Calculated properties

| crystal | symmetry | theory | result |
|---|---|---|---|
| Ca2NiSi3 | Fmmm | DFT-r2SCAN | bulk modulus B_0 77 GPa |
| monoclinic Ba2Ag7Ga2 intermetallic | C2/m | DFT-r2SCAN | V/N 23.4 Å³/atom |